At the r2SCAN on HSE06 geometries level, Si on Ge's site next to interstitial H in diamond-cubic Ge (Fd-3m) (at the measured lattice, charge 0, spin 1/2, about C3v symmetry, nucleus: Ge with 4 Ge at 2.43 to 2.45 Å, 3.71 Å from the atom with the most spin, mean of 3 alike) (remark: this charge is never the stable one; probably depends on the cell's size; the isotropic part lacks core polarization) shows an isotropic component of the germanium-73 hyperfine tensor of -14.7 MHz and an anisotropic ⁷³Ge hyperfine coupling constant b (A∥ = a + 2b) of 0.35 MHz.